Computed values

compound  system  functional  remark  result
gas-phase reaction Zr(NMe2)3(OiPr) → Zr(NMe2)3(OH) + propene  -  PBE0-D3(BJ)  not checked against measurements  activation enthalpy at 298 K (one step) 262.9 kJ/mol; activation entropy at 298 K and 1 bar (one step) -2 J/(mol K)
near-interfacial V_O defect with one F atom added, a-HfO$_{2}$ on a-SiO$_{2}$  0.3 Å into the amorphous HfO2 from interface 1  r²SCAN  one site in one model; a metastable level in HSE06; its depth differs with its charge; the same calculation in HSE06 missed its lab check  transition level above valence band of amorphous HfO2 (+1/0) 4.03 eV